SrCdBiH (space group P4/nmm) / GGA-PBEsol (remark: doubtful) / refractive index at 589 nm 4.611